First-principles data

According to DD-r2SCAN, a Sc_Si-Cᵢ pair in 4H-carborundum (No. 186) (at the k site of Si, total magnetic moment 0 μ_B for q = -1 and 1 μ_B for q = -2) has a mass-weighted displacement ΔQ between the charge states (-1/-2) of 1.11 amu^½ Å and a largest displacement of an atom between the charge states (-1/-2) of 0.11 Å. At the HSE06 hybrid DFT level, Oᵢ in baddeleyite (zirconium oxide) (net magnetization 0 μB (q = +2), 1 μB (q = +1)) (remark: one charge is never the lowest (negative U)) shows a mass-weighted displacement ΔQ between the charge states (+2/+1) of 4.28 amu^½ Å and a largest displacement of an atom between the charge states (+2/+1) of 0.56 Å. According to HISS, N on O's site in HfO2 (Pca21) (on the O site with 4 Hf neighbours at a mean 2.18 Å, net spin 0 μB at charge +5 and 1 μB at charge +4, in a metastable form at charge +5) (remark: it has rearranged away from the named sites; one charge is never the lowest (negative U); an unsure charge correction; a lower structure may be missing) has a mass-weighted displacement ΔQ between the charge states (+5/+4) of 3.31 amu^½ Å and a largest displacement of an atom between the charge states (+5/+4) of 0.17 Å. According to DD-r2SCAN, Rh_Ga in cubic gallium(III) phosphide (net magnetization 3 μB (q = -1), 2 μB (q = -2)) has a mass-weighted displacement ΔQ between the charge states (-1/-2) of 2.28 amu^½ Å and a largest displacement of an atom between the charge states (-1/-2) of 0.13 Å. At the HSE06 hybrid DFT level, Au on Si's site next to Ga on Si's site in diamond cubic Si (Fd-3m) (net spin 1 μB at charge -1 and 0 μB at charge -2) shows a mass-weighted displacement ΔQ between the charge states (-1/-2) of 2.32 amu^½ Å and a largest displacement of an atom between the charge states (-1/-2) of 0.11 Å. At the r2SCAN meta-GGA level, Se on O's site in bixbyite In2O3 (Ia-3) (net spin 1 μB at charge +5 and 0 μB at charge +4) (remark: it has rearranged away from the named sites; one charge is never the lowest (negative U); an unsure charge correction; one charge would lose its carrier to a band) shows a mass-weighted displacement ΔQ between the charge states (+5/+4) of 2.74 amu^½ Å and a largest displacement of an atom between the charge states (+5/+4) of 0.17 Å. At the HSE06 hybrid DFT level, Ni_Si in orthorhombic Si₂N₂O (disilicon dinitride oxide) (No. 36) (net magnetization 5 μB (q = +1), 4 μB (q = 0)) (remark: the spin is unsure) shows a mass-weighted displacement ΔQ between the charge states (+1/0) of 1.40 amu^½ Å and a largest displacement of an atom between the charge states (+1/0) of 0.11 Å. At the HSE06 hybrid DFT level, Rh_Hf in ordered Hf₀.₅Zr₀.₅O₂ (No. 7) (μ_tot(q = -2) = 1 μB, μ_tot(q = -3) = 0 μB, q = -2 in a metastable atomic configuration) shows a mass-weighted displacement ΔQ between the charge states (-2/-3) of 3.13 amu^½ Å and a largest displacement of an atom between the charge states (-2/-3) of 0.43 Å. According to HSE06 hybrid DFT, a N_O-Si_Ga pair in monoclinic InGaZnO₄ (indium gallium zinc oxide) (No. 10) (no cation disorder, O site with first shell of 2 Ga + 2 Zn at mean distance 2.03 Å, net spin moment 1 μB in charge state +3 and 0 μB in charge state +2) (remark: the pair isn't bound at some charges) has a mass-weighted displacement ΔQ between the charge states (+3/+2) of 3.93 amu^½ Å and a largest displacement of an atom between the charge states (+3/+2) of 0.36 Å. According to r2SCAN meta-GGA, S_N in wurtzite aluminium nitride (net magnetization 0 μB (q = +1), 1 μB (q = 0)) has a mass-weighted displacement ΔQ between the charge states (+1/0) of 1.88 amu^½ Å and a largest displacement of an atom between the charge states (+1/0) of 0.21 Å. According to DD-r2SCAN, Ga_Sn in rutile stannic oxide (No. 136) (net magnetization 1 μB (q = 0), 0 μB (q = -1)) has a mass-weighted displacement ΔQ between the charge states (0/-1) of 3.27 amu^½ Å and a largest displacement of an atom between the charge states (0/-1) of 0.22 Å. At the HSE06 hybrid DFT level, the oxygen interstitial (O_i) in the vicinity of the bixbyite In₂O₃(001)–amorphous Al₂O₃ interface (0.0 Å into the amorphous Al2O3 from interface 2, bonded to 2 Al + 1 O at charge +2, bonded to 4 In at charge -2) (remark: one site in one model; one charge is only metastable; the defect moves or rebonds away from this site; this method missed its lab check; includes rebonding) shows a mass-weighted displacement ΔQ between the charge states (0/-2) of 15.7 amu^½ Å. At the HSE06 hybrid DFT level, interstitial Si near the interface of SiO2 on Si(001) (model 3) (0.2 Å into the amorphous SiO2 from interface 1, bonded to 2 O + 2 Si at charge +2, bonded to 1 O + 2 Si at charge 0) (remark: one site in one model; one charge is only metastable; the defect moves or rebonds away from this site; its depth differs with its charge; this method missed its lab check; includes rebonding) shows a mass-weighted displacement ΔQ between the charge states (+2/+1) of 18.7 amu^½ Å. At the DD-r2SCAN level, a Sc_Ga-Nᵢ pair in alpha-gallium(III) nitride (net magnetization 2 μB (q = +1), 1 μB (q = 0)) shows a mass-weighted displacement ΔQ between the charge states (+1/0) of 2.72 amu^½ Å and a largest displacement of an atom between the charge states (+1/0) of 0.27 Å. According to HSE06 hybrid DFT, N_O in anatase titania (μ_tot(q = +4) = 1 μB, μ_tot(q = +3) = 2 μB, q = +4 in a metastable atomic configuration) (remark: it has rearranged away from the named sites; one charge is never the lowest (negative U)) has a mass-weighted displacement ΔQ between the charge states (+4/+3) of 5.72 amu^½ Å and a largest displacement of an atom between the charge states (+4/+3) of 0.90 Å. At the HISS level, Hg_Ti in tetragonal strontium titanium oxide (No. 140) (net magnetization 1 μB (q = -1), 0 μB (q = -2)) (remark: one charge is never the lowest (negative U); depends on the cell's size; may include a distortion of the host itself) shows a mass-weighted displacement ΔQ between the charge states (-1/-2) of 3.66 amu^½ Å and a largest displacement of an atom between the charge states (-1/-2) of 0.33 Å. According to HISS, C_O in α-aluminium oxide (No. 167) (μ_tot(q = +5) = 1 μB, μ_tot(q = +4) = 0 μB, q = +4 in a metastable atomic configuration) (remark: it has rearranged away from the named sites; one charge is never the lowest (negative U); the same atoms are lower as another defect; an unsure charge correction) has a mass-weighted displacement ΔQ between the charge states (+5/+4) of 2.52 amu^½ Å and a largest displacement of an atom between the charge states (+5/+4) of 0.29 Å. According to HSE06 hybrid DFT, an O vacancy near the interface of amorphous Y2O3 on amorphous SiO2 (0.2 Å into the amorphous SiO2 from interface 1, at a site bonded to 2 Si + 1 Y) (remark: one site in one model; not converged with the cell's size; this method missed its lab check; includes rebonding) has a mass-weighted displacement ΔQ between the charge states (+2/0) of 12.2 amu^½ Å. According to HSE06 hybrid DFT, a Mg_Si-Ti_Si pair in beta-trisilicon tetranitride (No. 176) (net magnetization 1 μB (q = -1), 0 μB (q = -2)) has a mass-weighted displacement ΔQ between the charge states (-1/-2) of 1.06 amu^½ Å and a largest displacement of an atom between the charge states (-1/-2) of 0.10 Å. At the DD-r2SCAN level, a C_O-Kᵢ pair in alpha-quartz silicon dioxide (μ_tot(q = +1) = 2 μB, μ_tot(q = 0) = 1 μB, q = 0 in a metastable atomic configuration) shows a mass-weighted displacement ΔQ between the charge states (+1/0) of 3.15 amu^½ Å and a largest displacement of an atom between the charge states (+1/0) of 0.26 Å. According to HISS, Hᵢ in cubic yttrium(III) oxide (No. 206) (μ_tot(q = 0) = 1 μB, μ_tot(q = -1) = 0 μB, q = 0 in a metastable atomic configuration) (remark: one charge is never the lowest (negative U)) has a mass-weighted displacement ΔQ between the charge states (0/-1) of 3.14 amu^½ Å and a largest displacement of an atom between the charge states (0/-1) of 0.18 Å. According to HSE06 hybrid DFT, GeO₂/Ge(001) interface with a nearby oxygen vacancy (0.9 Å from interface 2 in a-GeO₂, coordinated by 2 Ge) (remark: one site in one model; one charge is only metastable; this method missed its lab check; includes rebonding) has a mass-weighted displacement ΔQ between the charge states (+2/0) of 13.0 amu^½ Å. At the r2SCAN meta-GGA level, F_O in hexagonal lanthanum(III) oxide (O site with La coordination number 6 and average bond distance 2.73 Å, supercell moment 1 μB for charge 0, 0 μB for charge -1, metastable atomic arrangement for charge -1) (remark: one charge would lose its carrier to a band) shows a mass-weighted displacement ΔQ between the charge states (0/-1) of 1.80 amu^½ Å and a largest displacement of an atom between the charge states (0/-1) of 0.07 Å. At the HISS level, V_O in bixbyite scandium(III) oxide (net magnetization 0 μB (q = 0), 1 μB (q = -1)) shows a mass-weighted displacement ΔQ between the charge states (0/-1) of 1.50 amu^½ Å and a largest displacement of an atom between the charge states (0/-1) of 0.12 Å.